First-principles data

Crystal, Symmetry, Case, Theory, Minimum distance between the two tin atoms [Å]
Al7SnSe6S2, Cm, middle pair, r2SCAN+D3(BJ), 3.683